MACE-MPA-0 (machine-learned potential) gives Hf2RhAl3 (R-3m) a lowest Γ-point phonon frequency excluding acoustic modes (imaginary reported as negative) of 78.38 cm-1. hybrid DFT (HSE06) gives open-framework silicon (Si24) (ε_biax = -0.5% in the (010) plane) a lowest Γ-point phonon frequency excluding acoustic modes (imaginary reported as negative) of 59.76 cm-1.